First-principles data

| Formula | Space group | Case | Method | Remark | Result | experimental value |
|---|---|---|---|---|---|---|
| BaSrPb4O6 | #38 | - | rSCAN | - | conduction-band effective mass 0.39 m₀ | - |
| Mo4AlRuN2 | #187 | ε_[11-20] = -0.5%, uniaxial | MS1 | - | computed E_gap 0.00 eV | - |
| In2Au2Sn3 | #139 | - | DFT-PBEsol | - | computed E_gap 0.00 eV | - |
| C2H6Mg | #14 | - | rVV10 | - | atomic volume 8.9 Å^3/atom | - |
| Co4CuSe8 | #216 | biaxially strained by -1% in the (111) plane | DFT (r2SCAN) | - | lattice parameter a 9.851 Å; crystal density 6.470 g/cc; mean nearest-neighbor separation 2.337 Å; shortest center-to-vertex distance in the Se coordination polyhedron 2.328 Å; longest Se bond length in the first coordination shell 2.387 Å; lattice strain Δd/d0 of the (111) planes 1.207 % | - |
| Zr2S3Se | Fmm2 | at 8 GPa | HSE06+D3(BJ) | - | computed E_gap 0.00 eV | - |
| NaBaHgBi | #216 | - | MACE-MPA-0 (machine-learned potential) | - | atomic volume 34.3 Å^3/atom | - |
| Sr3Ga3Si2SbO14 | #150 | - | r2SCAN0 | - | computed E_gap 6.59 eV | - |
| PbTi3O7 | #11 | ε_[100] = -2%, uniaxial | DFT (r2SCAN) | - | lattice parameter a 6.479 Å; b lattice parameter 3.836 Å; c lattice constant 10.81 Å; crystal density 5.774 g/cc; mean nearest-neighbor separation 1.913 Å; shortest center-to-vertex distance in the O coordination polyhedron 1.761 Å | unstrained PbTi3O7 (monoclinic, P21/m): density 5790 kg/m³ |
| CsICl6 | R-3 | -1.5% biaxial strain in the (0001) plane | PBEsol+D3(BJ) | - | conduction-band effective mass 1.07 m₀ | - |
| VAu2 | #63 | (010) in-plane biaxial strain of +3.6%, no out-of-plane cell relaxation | DFT-PBEsol | - | magnetic moment 0.00 μB per atom | - |
| Al2SbBi | R-3m | - | SOGGA | - | E_f 0.12 eV/atom | - |
| HZn2PSe5 | #2 | - | DFT (r2SCAN) | - | crystal density 4.053 g/cc; mean nearest-neighbor separation 2.093 Å; lattice parameter a 6.544 Å; b lattice parameter 8.020 Å; c lattice constant 9.233 Å; average first-shell bond length around the Se site 2.073 Å | - |
| AuScO2 | #166 | - | PBEsol+U | doubtful | conduction-band effective mass 0.62 m₀ | - |
| InVO4 (indium vanadate) | #88 | strained +1.5% in shear between [100] and [001] | rMS-RPBEl | - | conduction-band effective mass 1.06 m₀ | - |
| Pd4In3Sn3 | #156 | - | DFT-PBEsol | doubtful | density of states within about 0.2 eV of the Fermi energy 0.350 states/eV per atom | - |